DFT results

Q: What does HISS give for the Pt₂AgGa₂ (100) surface (P4/mbm) (11.1 Å slab)?
A: The density of states within about 0.2 eV of the Fermi level is 0.244 states/eV per atom.

Task: estimate the HSE06 result for the Ta₂AuAl (100) surface (I4/mmm) (3.9 Å slab).
Answer: density of states within about 0.2 eV of the Fermi level 0.748 states/eV per atom